Computed values

Q: What does r2SCAN+D3(BJ)+SOC give for PdTeSe [P-3m1, No. 164] ((4,4) superlattice)?
A: The volume is 22 Å³ per atom.